Computed values

r2SCAN+rVV10 gives one triplet O2 molecule in SiO2 in non-crystalline form (passing through one cell's bottleneck ring (7 Si, 7 O), centered 2.1 Å from the nearest glass atom before insertion, nearest contact O···O = 2.59 Å) (remark: a learned potential made the glass; the search can miss sites where the gas takes an electron or reacts) a hop distance over the barrier of 5.3 Å, a largest shift in position of a glass atom from before to after the hop of 0.3 Å, a single-hop migration barrier from the shallower site (coarser settings) of 0.48 eV and a migration energy Em for that individual jump from its deeper side, computed with coarser settings of 0.64 eV.